First-principles data

Q: What does vdW-DF-C09 give for Hf2Mo2Se5Te3 (P3m1, trigonal)?
A: The density of states within about 0.4 eV of the Fermi level is 0.397 states/eV per atom.

Task: estimate the WC result for a tin-on-zirconium substitution (Sn_Zr) in CNTiZr (R3m, rhombohedral) (substitution level 1/7).
Answer: density of states within about 0.4 eV of the Fermi level 0.315 states/eV per atom

Task: estimate the DFT-PBE result for Ta4Nb2N3 (Cm).
Answer: density of states within about 0.4 eV of the Fermi level 0.378 states/eV per atom

Task: estimate the optB88-vdW result for a sheet of MoSTe3W (remark: doubtful).
Answer: density of states within about 0.4 eV of the Fermi level 0.261 states/eV per atom

Q: What does DFT-PBEsol give for a platinum-on-cobalt substitution (Pt_Co) in CoNiSi4 (R-3m, rhombohedral) (substitution level 1/4)?
A: The density of states within about 0.4 eV of the Fermi level is 0.199 states/eV per atom.

Task: estimate the DFT-PBE result for a neutral Sn-on-Ge antisite (site 3 of 5) in Sn4Ge5Si5 (P1) (28-atom cell).
Answer: density of states within about 0.4 eV of the Fermi level 0.043 states/eV per atom

Q: What does DFT-PBEsol give for NbO8V3 (Cmmm, orthorhombic)?
A: The density of states within about 0.4 eV of the Fermi level is 0.443 states/eV per atom, the spin polarisation near the Fermi level is 81.22 % and the largest spin moment on one atom is 1.318 μB.

Q: What does DFT-PBE give for a neutral silicon vacancy defect (v_Si) (next to 2 C) in CSi2 (Imm2, orthorhombic) (30-site supercell)?
A: The density of states within about 0.4 eV of the Fermi level is 0.038 states/eV per atom.